TlAsSe2 (P21) by r2SCAN => mass per unit volume 6.06 g/cm3, energy relative to the most stable decomposition products 32 meV atom⁻¹, cohesive energy 2.77 eV per atom
BaIr2Al4 (I4/mcm, tetragonal), nonmagnetic calculation by r2SCAN => mass per unit volume 8.19 g/cm3, cohesive energy 5.10 eV per atom, DOS(EF) 0.397 per eV per atom
NbCo2Ni (Ama2, orthorhombic) by r2SCAN => mass per unit volume 9.28 g/cm3, energy relative to the most stable decomposition products 6 meV atom⁻¹, cohesive energy 5.26 eV per atom, DOS(EF) 0.49 per eV per atom
Ca2IrH5 (I4mm, tetragonal) by r2SCAN => mass per unit volume 4.90 g/cm3, energy relative to the most stable decomposition products -59 meV atom⁻¹, cohesive energy 3.59 eV per atom; vs experimental value: Ca2IrH5 (fluorite-type metal lattice, Fm-3m): density 4.8 g/cm³
RbTh3As4 (R-3m, rhombohedral) by PBE => mass per unit volume 7.32 g/cm3, energy relative to the most stable decomposition products 17 meV atom⁻¹, cohesive energy 5.10 eV per atom, DOS(EF) 0.32 per eV per atom
Zr2CoNi5 (Amm2, orthorhombic) by r2SCAN => mass per unit volume 8.60 g/cm3, energy relative to the most stable decomposition products 37 meV atom⁻¹, cohesive energy 5.29 eV per atom, DOS(EF) 0.32 per eV per atom
Ni4As3Te2 (R3m, rhombohedral) by r2SCAN => mass per unit volume 7.44 g/cm3, energy relative to the most stable decomposition products 6 meV atom⁻¹, cohesive energy 3.79 eV per atom, DOS(EF) 0.50 per eV per atom
TiZn (P4/mmm, tetragonal) by r2SCAN => mass per unit volume 6.12 g/cm3, energy relative to the most stable decomposition products -23 meV atom⁻¹, cohesive energy 3.34 eV per atom, DOS(EF) 0.50 per eV per atom
CsCo2P2 (I4/mmm, tetragonal), nonmagnetic calculation by PBE => mass per unit volume 5.17 g/cm3, cohesive energy 4.14 eV per atom, DOS(EF) 0.48 per eV per atom
Sc2O2Se (P-3m1, trigonal) by r2SCAN => mass per unit volume 4.66 g/cm3, energy relative to the most stable decomposition products 11 meV atom⁻¹, cohesive energy 6.47 eV per atom
Be5Al3B4H (R3m), no spin by r2SCAN => mass per unit volume 2.37 g/cm3, cohesive energy 4.33 eV per atom, DOS(EF) 0.026 per eV per atom
KCuO (I4/mmm, tetragonal) by r²SCAN+rVV10 => mass per unit volume 3.43 g/cm3, energy relative to the most stable decomposition products -59 meV atom⁻¹, cohesive energy 3.73 eV per atom; vs experimental value: KCuO (KAgO type, I-4m2): density 3.32 g/cm³ (X-ray density)
CuPt6S14 (P-1) by r2SCAN => mass per unit volume 6.68 g/cm3, energy relative to the most stable decomposition products 62 meV atom⁻¹, cohesive energy 4.13 eV per atom
Ag3SBr (R32, rhombohedral) by r2SCAN => mass per unit volume 6.31 g/cm3, cohesive energy 2.81 eV per atom
RbNa2BO3 (Pmmn, orthorhombic) by r2SCAN => mass per unit volume 3.32 g/cm3, energy relative to the most stable decomposition products -31 meV atom⁻¹, cohesive energy 4.66 eV per atom
Pt2HgIn (I4/mmm, tetragonal) by PBE => mass per unit volume 16.24 g/cm3, energy relative to the most stable decomposition products 169 meV atom⁻¹, cohesive energy 3.57 eV per atom, DOS(EF) 0.28 per eV per atom
ZrIrSn (P-62c, hexagonal) by r2SCAN => mass per unit volume 11.59 g/cm3, energy relative to the most stable decomposition products -159 meV atom⁻¹, cohesive energy 6.19 eV per atom, DOS(EF) 0.42 per eV per atom
ordered PbI1.5Br0.5 (R3m, rhombohedral) by r²SCAN+rVV10 => mass per unit volume 6.03 g/cm3, energy relative to the most stable decomposition products 53 meV atom⁻¹, cohesive energy 2.77 eV per atom
NbRh2 (Pnma, orthorhombic) by PBE => mass per unit volume 10.82 g/cm3, energy relative to the most stable decomposition products 8 meV atom⁻¹, cohesive energy 6.64 eV per atom, DOS(EF) 0.75 per eV per atom
beta-NaFeO2-type MgSiN2 by r2SCAN => mass per unit volume 3.15 g/cm3, energy relative to the most stable decomposition products -215 meV atom⁻¹, cohesive energy 5.36 eV per atom; vs experimental value: density 3.12 g/cm³ (X-ray density, X-ray powder diffraction)
AcSBr (R-3m, rhombohedral) by r2SCAN => mass per unit volume 5.81 g/cm3, energy relative to the most stable decomposition products 18 meV atom⁻¹, cohesive energy 5.08 eV per atom
Rb2Al2As2O7 (P-3m1) by r2SCAN => mass per unit volume 3.61 g/cm3, cohesive energy 4.96 eV per atom
ThW2O8 (I4/m) by rev-vdW-DF2 => mass per unit volume 5.68 g/cm3, energy relative to the most stable decomposition products 44 meV atom⁻¹
ordered Ga0.375Al0.625 (Im-3m, cubic) by r²SCAN+rVV10 => mass per unit volume 4.38 g/cm3, energy relative to the most stable decomposition products 66 meV atom⁻¹, cohesive energy 3.41 eV per atom, DOS(EF) 0.38 per eV per atom
Y2Co2I (Cmmm, orthorhombic) by r2SCAN => mass per unit volume 6.03 g/cm3, energy relative to the most stable decomposition products 245 meV atom⁻¹, cohesive energy 4.14 eV per atom, DOS(EF) 0.63 per eV per atom
LaPtAgSn2 (P4/nmm) by r2SCAN => mass per unit volume 9.57 g/cm3, energy relative to the most stable decomposition products -14 meV atom⁻¹, cohesive energy 4.58 eV per atom, DOS(EF) 0.35 per eV per atom
TiPt3 (I4/mmm, tetragonal) by PBE => mass per unit volume 17.07 g/cm3, energy relative to the most stable decomposition products 13 meV atom⁻¹, cohesive energy 6.32 eV per atom, DOS(EF) 0.46 per eV per atom
TaSbO5 (P-1, triclinic) by r2SCAN => mass per unit volume 7.69 g/cm3, energy relative to the most stable decomposition products -25 meV atom⁻¹, cohesive energy 5.81 eV per atom
NiV2S4 (C2/m) by r2SCAN => mass per unit volume 4.26 g/cm3, energy relative to the most stable decomposition products 10 meV atom⁻¹, cohesive energy 4.71 eV per atom, DOS(EF) 0.22 per eV per atom
K2Th5Si12 (Immm, orthorhombic) by PBE => mass per unit volume 6.13 g/cm3, energy relative to the most stable decomposition products 41 meV atom⁻¹, cohesive energy 5.09 eV per atom, DOS(EF) 0.55 per eV per atom
GdMg2Ni9 (R-3m) by r2SCAN => mass per unit volume 7.78 g/cm3, energy relative to the most stable decomposition products -3 meV atom⁻¹, cohesive energy 4.33 eV per atom, DOS(EF) 0.67 per eV per atom
MgAs2O6 (P-31m, trigonal) by r2SCAN => mass per unit volume 5.00 g/cm3, cohesive energy 4.49 eV per atom